DFT (r2SCAN) gives a (101̄1)-oriented surface of hexagonal Co₅Ge₃ (space group P6₃/mcm, hexagonal) (t_film = 7.4 Å) a surface energy of 1.51 J/m². hybrid DFT (HSE06) gives a (100)-oriented surface of monoclinic BaGa₂GeIn (space group C2, monoclinic) (t_film = 7.2 Å) (remark: doubtful) a density of states within about 0.2 eV of the Fermi level of 0.225 states/eV per atom. DFT (PBEsol) gives a neutral Pt vacancy defect (4-fold site) in tetragonal Ca₂Pt₃RhSi₄ (space group P4̄m2, tetragonal) (40 atoms per supercell, pure elements as reference) a defect formation energy of 2.97 eV. DFT-LDA gives a neutral Te vacancy (site 5 of 10) in HfVPd3Te10 (space group P1) (30-atom cell, from the pure elements) (remark: doubtful: it includes the strain energy of another functional's geometry) a defect formation energy of 1.70 eV. DFT (PBEsol) gives Pd on the Li site in h-lithium manganese borate (sublattice concentration 1/6) (remark: not the ground state) a net spin moment of the cell of 29 μB and a largest spin moment on one atom of 4.160 μB. DFT-LDA predicts that Bi on the Ta site (site 1 of 4) in monoclinic C₈MoNb₂Ta₅ (space group C2/m, monoclinic) (sublattice concentration 1/10) has a density of states within about 0.4 eV of the Fermi level of 0.358 states/eV per atom. DFT (r2SCAN) predicts that triclinic HgMgSeTe₃Zn₂ (space group P1, triclinic) has an energy of formation of -0.64 eV per atom. DFT (r2SCAN) predicts that Mn on the Fe site in cubic Fe₄GaSc (space group F4̄3m, cubic) (sublattice concentration 1/16) has a density of states within about 0.4 eV of the Fermi level of 0.762 states/eV per atom, a spin polarisation near the Fermi level of -34.19 %, a net spin moment of the cell of 36.69 μB and a largest spin moment on one atom of 3.231 μB. DFT (PBEsol) gives hexagonal AgScZn₄ (space group P6₃mc, hexagonal) a volume of 15.4 Å³ per atom. DFT (r2SCAN) gives La substituting for Y in β-Y2Si2O7 (space group C2/m) (1 in 6) a lattice constant a of 6.949 Å, a lattice constant b of 9.039 Å, a lattice constant c of 4.726 Å, a mean distance from the doped site to its 6 nearest neighbours of 2.451 Å and a change in volume per atom of 1.492 %. r2SCAN+rVV10 predicts that Ca substituting for Ba (site 2 of 2) in Ba3FeSn2O9 (space group P-3m1) (1 in 9) has a density of states within about 0.4 eV of the Fermi level of 0.098 states/eV per atom, a spin polarisation near the Fermi level of 93.54 %, a net spin moment of the cell of 12 μB and a largest spin moment on one atom of 3.445 μB. HSEsol gives a (0001)-oriented surface of rhombohedral Au₂CuZn₄ (space group R3̄m, rhombohedral) (t_film = 20.4 Å) (remark: doubtful) a work function of 4.23 eV. PBE0 gives Cl on the S site (site 2 of 3) in monoclinic ordered SiS₁.₅Se₀.₅ (space group Cm, monoclinic) (sublattice concentration 1/24) a computed widest gap near the Fermi level of 2.622 eV, a computed gap between filled and empty levels of 1.671 eV, a net spin moment of the cell of 1 μB and a largest spin moment on one atom of 0.148 μB. DFT-LDA gives tetragonal AuMnZn₆ (space group P4/mmm, tetragonal) a density of states within about 0.4 eV of the Fermi level of 0.368 states/eV per atom, a spin polarisation near the Fermi level of -22.84 % and a largest spin moment on one atom of 2.727 μB. DFT (r2SCAN) gives a neutral Sn vacancy defect (site 2 of 4) in trigonal AuCu₃Sn₄ (space group P3̄m1, trigonal) (48-atom host supercell) a mean outward shift of the defect site's first shell of neighbours of 0.030 Å and a largest shift of a host atom of 0.089 Å. DFT (r2SCAN) predicts that the (0001) surface of Mn2Ga2Si (space group P-3m1) (5.0 Å film) has a work function of 4.50 eV.